Calculated properties

- AgYSrSe3 [P2_1/m, No. 11]: r2SCAN+rVV10 ratio of bulk to shear moduli (K/G) 1.87, compressional wave velocity 3.92 km s⁻¹, shear sound velocity 2.19 km s⁻¹, mean sound speed 2.44 km s⁻¹, Debye characteristic temperature 245 K, minimum lattice thermal conductivity κ_min 0.53 W/m-K
- InBiSr2Se5 [Cmc2_1, No. 36]: r2SCAN+rVV10 ratio of bulk to shear moduli (K/G) 1.93, compressional wave velocity 3.56 km s⁻¹, shear sound velocity 1.97 km s⁻¹, mean sound speed 2.20 km s⁻¹, Debye characteristic temperature 215 K, minimum lattice thermal conductivity κ_min 0.45 W/m-K
- Sn2InPd4Ca [R-3m, No. 166]: DFT (r2SCAN) (remark: metallic, and in good metals electrons carry most of the heat) ratio of bulk to shear moduli (K/G) 3.35, compressional wave velocity 3.67 km s⁻¹, shear sound velocity 1.70 km s⁻¹, mean sound speed 1.91 km s⁻¹, Debye characteristic temperature 215 K, minimum lattice thermal conductivity κ_min 0.56 W/m-K
- TiBr2F [Immm]: r2SCAN+U+rVV10 ratio of bulk to shear moduli (K/G) 1.48, compressional wave velocity 3.79 km s⁻¹, shear sound velocity 2.26 km s⁻¹, mean sound speed 2.50 km s⁻¹, Debye characteristic temperature 261 K, minimum lattice thermal conductivity κ_min 0.57 W/m-K